Calculated properties

| Compound | Symmetry | Functional | Remark | Magnetic moment [Bohr magnetons per atom] |
|---|---|---|---|---|
| tetragonal Al₅Lu₂GdO₁₂ | #122 | r²SCAN+rVV10 | the magnetic order is undecided | 0.35 |